Simulation summary

Calculations on the complex formed by a Cd atom occupying a Ga lattice site and a Cd atom occupying a Ga lattice site (Cd(Ga)–Cd(Ga)) in wurtzite gallium nitride (P6_3mc) (charge +1, spin 3/2, about C1 symmetry, nucleus: Ga with 4 N at 1.90 to 1.96 Å, 4.09 Å from the atom with the most spin) with r²SCAN on HSE06 geometries (remark: the isotropic part lacks core polarization; in a test radical the isotropic part was over 25% off the all-electron value) yield an A_iso(⁶⁹Ga) of -32.4 MHz and a ⁶⁹Ga anisotropic hyperfine parameter b (A∥ = a + 2b) of 0.68 MHz.